At the optB88-vdW level, SrCa2Cd3Se6 (C2) (remark: doubtful: it includes the strain energy of another functional's geometry) shows a ΔE_mix vs. C2/m SrCa5Se6 and C2/m SrCd5Se6 of 21.00 meV atom⁻¹.